Within rev-vdW-DF2, the reaction CoCp(CO)2* → Co(cyclo[CCHCHCHCH])(CO)2* + H* on Co/Si-terminated CoSi(100) precovered with 15.4 H per nm² (1.56 nm² of surface per periodic cell) (remark: this method missed its lab check on clean surfaces' barriers; the barrier may be too high, as the path starts above the reactants' lowest state) is found to have an Ea from the adsorbed reactant of 0.62 eV, a transition-state energy referenced to the vapor-phase reactant of -0.83 eV and an ETS(covered) − ETS(clean), both relative to the gas phase of 1.27 eV.